Calculated properties

At the DFT-r2SCAN level, SrPd3Au9 in C2/m shows a real part of the dielectric constant at a wavelength of 633 nm of -4.6 and a dielectric loss factor ε″ at 633 nm wavelength of 14.
At the DFT-r2SCAN level, tetragonal Co4LaCaB4 in P4/mmm, no. 123 shows a real part of the dielectric constant at a wavelength of 633 nm of 0.00 and a dielectric loss factor ε″ at 633 nm wavelength of 14.
At the r²SCAN+rVV10 level, tetragonal Sc2BaSb2O in P4/mmm, no. 123 shows a real part of the dielectric constant at a wavelength of 633 nm of 9.5 and a dielectric loss factor ε″ at 633 nm wavelength of 6.9.
At the DFT-r2SCAN level, monoclinic PtRh2Ta2 in C2/m, no. 12 shows a real part of the dielectric constant at a wavelength of 633 nm of 3.9 and a dielectric loss factor ε″ at 633 nm wavelength of 29.
According to DFT-r2SCAN, cubic CuSr3Ba in Pm-3m, no. 221 has a real part of the dielectric constant at a wavelength of 633 nm of -7.8 and a dielectric loss factor ε″ at 633 nm wavelength of 9.1.
According to DFT-r2SCAN, trigonal Pt2MgBaSi2 in P-3m1, no. 164 has a real part of the dielectric constant at a wavelength of 633 nm of -2.2 and a dielectric loss factor ε″ at 633 nm wavelength of 7.9.
At the DFT-r2SCAN level, alpha-ThSi2-type ytterbium disilicide shows a real part of the dielectric constant at a wavelength of 633 nm of -4.8 and a dielectric loss factor ε″ at 633 nm wavelength of 21.
According to DFT-r2SCAN, Y2Ir4AlGe3 in P-4m2 has a real part of the dielectric constant at a wavelength of 633 nm of 0.86 and a dielectric loss factor ε″ at 633 nm wavelength of 16.